DFT results

At the DFT-r2SCAN level, trigonal In3GaAl2N6 in P3m1 shows a volume of 13 Å³/atom.

At the DFT-PBE level, orthorhombic NaLi3H4 in Pmmm (-0.75% biaxial strain parallel to (100)) shows a lowest optical phonon at the zone centre (negative if imaginary) of 154.6 cm⁻¹, a mean electronic relative permittivity of 3.838 and a long-wavelength refractive index (mean over directions) of 1.959.

At the DFT-PBE level, Al2PAs in R3m shows an energy of formation of -0.6 eV/atom.

According to DFT-PBE, rhombohedral Sc2Ni17C3 in R-3m has an energy of formation of -0.1 eV/atom.

According to PBE0@PBE, a 2D form of GeS has an ionization energy of 5.9 eV.

At the LAK level, cubic CsPbBr3 in Pm-3m (uniaxial strain ∥ [110]: +3%, transverse dimensions constant) shows a computed band gap of 2.4 eV.

According to DFT-PBE, W4GeSi7 in Pm (-0.8% biaxial strain in the (001) plane) has a volume of 14 Å³/atom.

According to DFT-PBE, tetragonal Co6Al2C in P4/mmm has a density of states within about 0.2 eV of the Fermi level of 0.962 states/eV per atom, a spin polarisation near the Fermi level of -71.39 % and a largest spin moment on one atom of 1.138 μB.

According to DFT-PBE, rhombohedral LuGaAl2O6 in R3 (-1.2% biaxial strain parallel to (10-10)) (remark: doubtful) has a hole mass (harmonic mean over directions) of 3.040 m_e.

At the SevenNet-0 (machine-learned potential) level, monoclinic Pt8GeSi7 in Pm shows a volume of 16 Å³/atom.

According to LAK, tetragonal PbSnSSe in P4/mmm (uniaxial strain ∥ [110]: -1%) has an energy relative to the unstrained cell of 1.026 meV/atom and a uniaxial stress, positive in tension of -1.159 GPa.

According to DFT-PBE, ScAlN2 in P3m1 has a lattice constant a of 3.340 Å, a lattice constant c of 5.210 Å, a density of 3.298 g/cm³ and a mean distance to the nearest neighbour of 1.953 Å.

According to PBE+D3(BJ), hexagonal Ga2NP in P-6m2 (using the Al2NP cell parameters) has a mean distance to the nearest neighbour of 2.081 Å and a mean distance from the Ga site to its 3 nearest neighbours of 2.081 Å.

At the PET-OMat-S+D3(BJ) (machine-learned potential) level, monoclinic WMoSSe3 in Cm shows a lowest optical phonon at the zone centre (negative if imaginary) of 107.2 cm⁻¹.

According to rigid-ion Morse (force field), tetragonal BaSrTi2O6 in P4mm (uniaxial strain ∥ [100]: +2.4%) has a volume of 13 Å³/atom.

At the r²SCAN+D3(BJ) level, α-SnO in P4/nmm (+2% biaxial strain parallel to (001)) shows a lattice constant a of 3.877 Å, a lattice constant c of 4.703 Å, a density of 6.329 g/cm³, a mean distance to the nearest neighbour of 2.241 Å, a shortest distance from O to its first shell of neighbours of 2.241 Å and a longest distance from O to its first shell of neighbours of 2.241 Å. When unstrained SnO (tP4, P4/nmm) is measured, a = 3.81 Å. When unstrained SnO (tetragonal, P4/nmm) is measured, the density is 6.446 g/cm³.